Calculated properties

r2SCAN on HSE06 geometries predicts that Al on Zr's site next to interstitial H in HfZrO4 [Pc] (polar orthorhombic phase, Hf and Zr in alternate (001) planes, charge -1, spin 1/2, about C1 symmetry, nucleus: Zr with 7 O at 2.09 to 2.48 Å, with the most spin) (remark: hardly checked against measurements for such a metal; this charge is never the stable one; much of the isotropic part may be the PAW potential's error; the isotropic part is numerically unsure by about 3 MHz; the orbital term is left out, and may be large; the isotropic part lacks core polarization; in a test radical the isotropic part was over 25% off the all-electron value) has an isotropic ⁹¹Zr hyperfine coupling a of 61.2 MHz.
r2SCAN on HSE06 geometries predicts that the Ge_Zr-Ge_Zr complex in m-O₂Zr (charge -1, spin 1/2, about C1 symmetry, nucleus: Zr with 7 O at 2.05 to 2.27 Å, 3.64 Å from the atom with the most spin) (remark: this charge is never the stable one; the isotropic part is numerically unsure by about 3 MHz; the isotropic part lacks core polarization; in a test radical the isotropic part was over 25% off the all-electron value) has an isotropic ⁹¹Zr hyperfine coupling a of -5.42 MHz.